DFT results

crystal & symmetry & method & vibrational free energy (50 K) [meV/atom] & vibrational free energy (100 K) [meV/atom] & vibrational free energy (200 K) [meV/atom] & vibrational free energy (298 K) [meV/atom] & vibrational free energy (600 K) [meV/atom] & vibrational free energy (1000 K) [meV/atom] \\
\hline
orthorhombic Ba2SiN2 & Cmce & r2SCAN & 47 & 43 & 24 & -3 & -128 & -350 \\